Si$_3$Ge(112) (P$\bar{4}$m2) [diamond structure (110)]/zinc selenide (110) (F$\bar{4}$3m) interface by r2SCAN+rVV10 with HSE06 band edges (remark: not checked against measurements) → valence band discontinuity ΔE$_v$ (positive if higher in Si$_3$Ge) 1.07 eV, conduction band discontinuity ΔE$_c$ (positive if higher in Si$_3$Ge) -0.45 eV